{"formula": "gas-phase reaction PdF2 → PdF + F", "xc": "PBE0-D3(BJ)", "remark": "spin-orbit coupling is treated only roughly; a ground state's spin is unsure", "Pd-F distance to the leaving ligand in the reactant [Å]": 1.864, "total Wiberg-Mayer bond order to the leaving ligand": 0.63, "relaxed force constant of the bond that breaks [N/m]": 384, "Bader charge on the leaving ligand in the reactant [e]": -0.59, "electronic dissociation energy to unrelaxed fragments [kJ/mol]": 301}